At the mBJ level, a substitutional zinc impurity at the germanium site (4-fold site) in Ge₃N₄ (#141) (1 in 12) shows a total magnetization of the cell of 2 μ_B and a maximum atom-resolved spin moment of 0.317 μ_B.
At the vdW-DF-cx level, a substitutional chromium impurity at the silicon site in Ba₃SiO₅ (#140) (1 in 4) shows a total magnetization of the cell of 2 μ_B and a maximum atom-resolved spin moment of 1.618 μ_B.
According to WC, a substitutional hydrogen impurity at the oxygen site in ZrSiO₄ (#141) (1 in 24) has a total magnetization of the cell of 1 μ_B and a maximum atom-resolved spin moment of 0.354 μ_B.
According to optB88-vdW, Rh substituting for Ga (site 1 of 2) in GaSe (P-6m2) (1 in 16) (remark: doubtful) has a total magnetization of the cell of 0.223 μ_B and a maximum atom-resolved spin moment of 0.129 μ_B.